Calculated properties

KHBr<sub>2</sub> in P6<sub>3</sub>/mmc; r2SCAN; directionally averaged hole effective mass (harmonic mean) 1.524 m_0
FeCo<sub>4</sub>Pd<sub>6</sub>Cu in Pmm2; MACE-MPA-0 (machine-learned potential); formation energy from the elements 0.02 eV/atom
Nb3Mn2Co7 in C2/m; r2SCAN; cell parameter a 8.343 Å; unit-cell parameter b 4.817 Å; unit-cell edge length c 8.256 Å
Mg<sub>4</sub>Al<sub>7</sub>Ge in C2, middle dopant–dopant configuration; PBEsol; DOS near E<sub>F</sub> (about ±0.4 eV) 0.431 states/eV per atom
V<sub>2</sub>AuS<sub>4</sub> in Imm2, (110) slab, 9.2 Å slab; r2SCAN+SOC (remark: doubtful: it includes the strain energy of another functional's geometry); γ<sub>surf</sub> 0.96 J/m^2
Hf<sub>4</sub>Zr<sub>4</sub>Ir<sub>4</sub>CoNi<sub>3</sub> in P-43m; r2SCAN+rVV10; DOS near E<sub>F</sub> (about ±0.4 eV) 0.747 states/eV per atom; electron spin polarization in an energy window around E<sub>F</sub> 2.07 %; max. atomic spin moment m<sub>s</sub> 1.752 μ_B
BiO<sub>2</sub> in Pnna, germanium-for-bismuth substitution (site 1 of 2), 1-in-16 replacement; SCAN+rVV10; computed width of the largest electronic gap close to E<sub>F</sub> 1.223 eV; computed energy gap between occupied and unoccupied states 0.000 eV [observed: undoped BiO2 (monoclinic, C2/c): optical gap 2.0 eV (powder, UV-Vis diffuse reflectance)]
PdIn<sub>2</sub> in Fddd, (010) slab, 4.9 Å slab; PBEsol; γ<sub>surf</sub> 0.95 J/m^2
CoAuSn<sub>6</sub> in R-3; LDA; DOS near E<sub>F</sub> (about ±0.4 eV) 0.551 states/eV per atom
Ti<sub>3</sub>Cu<sub>2</sub>Ga in P4/mmm, (101) slab, 10.8 Å slab; HSE12s; computed energy band gap 0.00 eV
SnSi<sub>8</sub>C in P1; PBEsol; computed energy gap between occupied and unoccupied states 0.000 eV
NbPt<sub>12</sub>Zn<sub>3</sub> in P4/mmm, neutral vacancy on the zinc sublattice (site 2 of 2), supercell of 32 atoms; PBEsol; DOS near E<sub>F</sub> (about ±0.4 eV) 0.709 states/eV per atom
Ir5Rh4 in Immm, (001) surface, 11.4 Å film; r2SCAN+SOC (remark: doubtful: it includes the strain energy of another functional's geometry); γ<sub>surf</sub> 3.02 J/m^2
FeAl<sub>2</sub> in Fddd; r2SCAN; computed width of the largest electronic gap close to E<sub>F</sub> 0.361 eV; computed energy gap between occupied and unoccupied states 0.361 eV
quaternary Heusler MnRhCoSn, (110) slab, 6.4 Å slab; r2SCAN (remark: doubtful); workfunction 4.54 eV
ordered TiTa<sub>0.25</sub>Nb<sub>0.75</sub>Te in I4mm; r2SCAN+D3(BJ); formation energy from the elements -0.52 eV/atom
AgIn in P6/mmm, (10-10) slab, 13.1 Å slab; r2SCAN+SOC (remark: doubtful: it includes the strain energy of another functional's geometry); γ<sub>surf</sub> 0.55 J/m^2
Zr3S3Se2Te in P3m1, Sc substituting for Zr (next to 6 S), 1 in 12; LDA; DOS near E<sub>F</sub> (about ±0.4 eV) 0.215 states/eV per atom
LaRhSb<sub>2</sub> in C2/m, neutral antimony self-interstitial, supercell of 32 atoms; TM; DOS near E<sub>F</sub> (about ±0.4 eV) 0.555 states/eV per atom
Mg<sub>2</sub>Sc<sub>3</sub>Pd<sub>4</sub> in P-3m1, (0001) slab, 8.7 Å slab; r2SCAN+SOC; computed energy band gap 0.00 eV
MnIr<sub>2</sub>Al<sub>3</sub> in P4/mmm; SevenNet-l3i5 (machine-learned potential); lowest Γ-point phonon frequency excluding acoustic modes (imaginary reported as negative) 83.56 1/cm
Hf<sub>5</sub>Te<sub>4</sub> in I4/m; r2SCAN+rVV10; formation energy from the elements -0.74 eV/atom
Ti<sub>2</sub>PdN in P6<sub>3</sub>/mmc, (11-20) slab, 7.4 Å slab; SG4; DOS near E<sub>F</sub> (about ±0.2 eV) 0.771 states/eV per atom
ordered GaAs<sub>0.8</sub>Sb<sub>0.2</sub> in I-4; HSE06; computed energy band gap 1.18 eV
BeCdSe<sub>2</sub> in Pna2<sub>1</sub>; HISS; computed energy band gap 3.26 eV
Ti<sub>2</sub>MnPt<sub>2</sub>PdAl<sub>2</sub> in P-4m2, neutral vacancy on the platinum sublattice (next to 4 Al, 4 Mn and 4 Ti), 32-atom supercell, elemental reference states; PBEsol; formation energy E<sub>f</sub> 2.96 eV
SrMgP2O7 in C2; PBEsol; transverse acoustic velocity v<sub>T</sub> in polycrystalline form 3.624 km s⁻¹; Debye temperature Θ<sub>D</sub> from the average sound velocity 523.0 K
ZrNi<sub>6</sub>Ge<sub>6</sub> in P-31m, neutral vacancy on the germanium sublattice (site 2 of 3), 39-atom supercell, elemental reference states; PBEsol; formation energy E<sub>f</sub> 1.88 eV
Fe<sub>2</sub>Pt<sub>3</sub> in Fdd2, neutral iron-on-platinum antisite (site 1 of 2), 30-atom cell, Pt-rich growth conditions; MACE-MPA-0 (machine-learned potential); formation energy E<sub>f</sub> 0.69 eV
MnSnSb<sub>2</sub>O<sub>8</sub> in Cmmm, neutral vacancy on the oxygen sublattice (next to 1 Mn, 1 Sb and 1 Sn), supercell of 24 atoms; PBEsol (remark: not the ground state); DOS near E<sub>F</sub> (about ±0.4 eV) 0.209 states/eV per atom; electron spin polarization in an energy window around E<sub>F</sub> 56.21 %; total magnetic moment per cell 8.418 μ_B; max. atomic spin moment m<sub>s</sub> 3.821 μ_B
NiCu<sub>3</sub>Al<sub>2</sub> in P3m1, silicon-for-aluminum substitution (site 3 of 4), Si doping level: 6.25%; r2SCAN+rVV10; electron spin polarization in an energy window around E<sub>F</sub> -17.56 %; max. atomic spin moment m<sub>s</sub> 0.550 μ_B
TlHgInBr<sub>6</sub> in P312; SOGGA11 (remark: doubtful: it relaxed to a cell whose proportions differ from the given one's by over 8%); electron effective mass 1.00 m_0